When HfZr₂O (#15) is calculated with r²SCAN+rVV10, the volumetric mass density is 8.92 g/cc, the energy relative to competing phases is 7 meV atom⁻¹, the cohesive energy per atom is 6.91 eV atom⁻¹ and the N(EF) is 0.30 per eV per atom.

We ran r²SCAN+U on SrCu₃Sn₄O₁₂ (#204) and found that its thermal-conductivity-weighted median phonon mean free path Λ50 at 300 K (Boltzmann transport, r2SCAN with Hubbard U) is 74.6 nm and its 4-phonon to total scattering rate ratio τ_4ph⁻¹/τ_tot⁻¹ for heat-carrying modes (phonon BTE, r2SCAN+U, 300 K) is 5.0 %.